First-principles data

At the LDA level, a (100)-oriented PdSe₂ surface (space group Pa3̄, no. 205) (9.3 Å slab) shows a surface energy of 0.45 J/m2.
Experiment gives Bi (phase not stated) a mean surface energy of 0.501 J/m² (509 to 518 K). According to SevenNet-0 (machine-learned potential), a (101̄1)-oriented rhombohedral Bi surface (11.3 Å slab) has a surface energy of 0.18 J/m2.
At the MACE-MPA-0 (machine-learned potential) level, a (010)-oriented SrTaNO₂ surface (space group Pmc2₁, no. 26) (17.2 Å slab) shows a surface energy of 1.40 J/m2.
At the PBE level, the (110) surface of half-Heusler LuPtBi (space group F-43m) (7.1 Å film) shows a surface energy of 1.01 J/m2.
According to PET-OMat-S (machine-learned potential), a (110)-oriented MnNiZn₂ surface (space group P4/mmm, no. 123) (7.4 Å slab) has a surface energy of 1.53 J/m2.
According to PET-MAD-S 1.6 (machine-learned potential), a (110)-oriented rock-salt ZrN surface (6.4 Å slab) has a surface energy of 2.82 J/m2.
At the PBEsol level, the (100) surface of In2Ga3Sb5 (space group Imm2) (6.7 Å film) shows a surface energy of 0.53 J/m2.
At the MACE-MPA-0+D3(BJ) (machine-learned potential) level, a (0001)-oriented rhombohedral In₂O₃ surface (9.8 Å slab) shows a surface energy of 1.45 J/m2.
At the PET-OMat-S (machine-learned potential) level, the (0001) surface of C40 TaSi2 (space group P6422) (8.7 Å film) shows a surface energy of 1.96 J/m2.
At the SevenNet-0+D3(BJ) (machine-learned potential) level, a (100)-oriented PbFCl-type ZrOS surface (7.2 Å slab) shows a surface energy of 1.39 J/m2.
In the lab, In (I4/mmm) shows a mean surface energy of 0.674 J/m² (high temperature, near melting point). At the PET-OMat-S (machine-learned potential) level, a (100)-oriented body-centered tetragonal In surface (15.4 Å slab) (remark: doubtful) shows a surface energy of 0.39 J/m2.
According to PBE+D3, a (100)-oriented Si₂CN₄ surface (space group Aea2, no. 41) (11.1 Å slab) (remark: doubtful: it includes the strain energy of another functional's geometry) has a surface energy of 1.32 J/m2.
According to PET-OMAD-S+D3(BJ) (machine-learned potential), a (100)-oriented Ga₅As₃Sb₂ surface (space group C2, no. 5) (9.4 Å slab) has a surface energy of 1.08 J/m2.
At the optB88-vdW level, the (001) surface of monoclinic HfO2 (space group P21/c) (10.3 Å film) shows a surface energy of 1.94 J/m2.
At the PBEsol level, a (001)-oriented MnAu₂ surface (space group I4/mmm, no. 139) (13.0 Å slab) shows a surface energy of 1.59 J/m2.
According to PBEsol, a (112̄0)-oriented CdZnS₂ surface (space group P3m1, no. 156) (5.9 Å slab) has a surface energy of 0.42 J/m2.
Measurements on ZrO2 (tetragonal, P42/nmc) find a mean surface energy of 0.9 J/m² (nanostructure, surface enthalpy, nanocrystalline samples, area from XRD crystallite size, oxide melt solution calorimetry). According to PBEsol, a (100)-oriented t-ZrO₂ surface (9.0 Å slab) has a surface energy of 1.51 J/m2.
At the PBEsol level, the (11-20) surface of CdSnS3 (space group R-3) (6.6 Å film) (remark: doubtful: it includes the strain energy of another functional's geometry) shows a surface energy of 0.33 J/m2.
According to PBEsol, a (100)-oriented monoclinic InGaO₃ surface (19.1 Å slab) has a surface energy of 0.51 J/m2.
At the PBEsol level, a (101̄0)-oriented CrPtTe₄ surface (space group P3̄m1, no. 164) (10.3 Å slab) shows a surface energy of 0.78 J/m2.
According to PBEsol, a (110)-oriented MnZn surface (space group Pm3̄m, no. 221) (8.3 Å slab) has a surface energy of 1.86 J/m2.
According to PET-MAD-S 1.6 (machine-learned potential), a (001)-oriented MnP-type PtSi surface (11.8 Å slab) has a surface energy of 1.59 J/m2.
In experiments on SiO2 (quartz, P3121), the mean surface energy is 0.78 J/m² (powder). At the PW91 level, the (0001) surface of alpha-quartz SiO2 (space group P3221) (5.5 Å film) (remark: doubtful: it includes the strain energy of another functional's geometry) shows a surface energy of 2.24 J/m2.
At the PBE+D3 level, a (001)-oriented FeB-type LaSi surface (space group Pnma, no. 62) (11.9 Å slab) shows a surface energy of 1.36 J/m2.
According to PBEsol, a (112̄0)-oriented MgCdSTe surface (space group R3m, no. 160) (6.5 Å slab) has a surface energy of 0.36 J/m2.
According to PBEsol+D3, the (010) surface of KNO3 phase IV (space group Pnma) (10.6 Å film) has a surface energy of 0.46 J/m2.
At the PBE level, a (112̄0)-oriented TeO₃ surface (space group R3̄c, no. 167) (7.6 Å slab) shows a surface energy of 1.01 J/m2.
According to MEAM (force field), the (111) surface of L12 Fe3Pt (space group Pm-3m) (4.3 Å film) has a surface energy of 2.31 J/m2.
According to PET-OMat-S (machine-learned potential), the (001) surface of LaMnSi2 (space group Cmcm) (10.0 Å film) has a surface energy of 1.28 J/m2.
At the PBE level, a (010)-oriented Fe₃Co surface (space group Cmmm, no. 65) (8.1 Å slab) shows a surface energy of 2.37 J/m2.
At the EAM (force field) level, a (112̄0)-oriented PtCu surface (space group P6̄m2, no. 187) (8.2 Å slab) shows a surface energy of 2.57 J/m2.
At the MACE-MPA-0 (machine-learned potential) level, a (100)-oriented TaWN₂ surface (space group Imm2, no. 44) (5.8 Å slab) shows a surface energy of 2.15 J/m2.